According to r2SCAN+rVV10, the band of the bend of CH bonded to two C and Co (mixed with the C-C stretch of CH bonded to two C and Co; the highest in wavenumber of 6 such; 2 modes per cell) at the reacting site after the step CoCp(CO)2 → Co(C5H5)(CO)* + CO* on bare Mo(110) (1.1 nm² cell) (remark: the product may have lower forms) has a weight of the assigned motion in the band of 59 %.
At the r2SCAN+rVV10 level, the band of the rock of CH3 bonded to C (mixed with the rock of CH3 bonded to N; rock of CH2 bonded to C and N; the highest in wavenumber of 3 such; one mode per cell) at the reacting site after the step N-H* + Hf(NEtMe)4 → N-Hf(NEtMe)3* + HNEtMe on α-cristobalite SiO2(101) with 4.9 NH2 per nm² (1.6 nm² cell) (remark: one of several forms of this termination; the product may have lower forms) shows a weight of the assigned motion in the band of 26 %.
At the r2SCAN+rVV10 level, the band of the Al-N stretch of N bonded to Al and two C (mixed with the motion of the slab's own bonds; one mode per cell) at the reacting site after the step SiMe3(NMe2) → SiMe3* + NMe2* on pristine α-Al2O3(0001) (1.4 nm² cell) (remark: other bonds also changed, which the equation doesn't show; the product may have lower forms) shows a weight of the assigned motion in the band of 45 %.
At the r2SCAN+rVV10 level, the band of the antisymmetric deformation of CH3 bonded to C (mixed with the bend of CH bonded to two C and Ru; the highest in wavenumber of 3 such; 7 modes per cell) at the reacting site after the step Cu(acac)2 → Cu(acac)* + acac* on clean Ru(0001) surface (1.0 nm² cell) (remark: the product may have lower forms) shows a weight of the assigned motion in the band of 68 %.